Simulation summary

RPBE//rev-vdW-DF2 gives the reaction MoO2Cl2* + Si* → MoO2Cl* + SiCl* on Mo(110) precovered with 16.9 Si per nm² (1.12 nm² cell) (remark: the clean surface's value is doubtful) a TS energy shift, covered minus clean surface, gas-referenced of 3.12 eV.

optB88-vdW//rev-vdW-DF2 predicts that the reaction Ru(PhEt)(chd)* + O* → Ru(PhEt)* + cyclo[CH(O)CH2CH2CHCHCH]* on Ru(0001) precovered with 7.5 O per nm² (1.59 nm² cell, PhEt: ethylbenzene, chd: 1,3-cyclohexadiene) (remark: the same calculation in rev-vdW-DF2 missed its lab check on clean surfaces' barriers; the clean surface's value is doubtful; only an estimate, as no saddle converged; the clean surface's cell may differ in width; it binds differently on the clean surface) has a TS energy shift, covered minus clean surface, gas-referenced of 1.82 eV.